Calculations on Rb2CdNp2Se6 in #12 with r2SCAN+rVV10 yield an a-axis hole effective mass of 0.85 m₀ and a b-axis hole effective mass of 8.0 m₀. With r2SCAN meta-GGA, we obtain for CaZn3O4 in #38 an a-axis hole effective mass of 1.7 m₀, a hole eff. mass (c direction) of 2.2 m₀ and a b-axis hole effective mass of 3.5 m₀.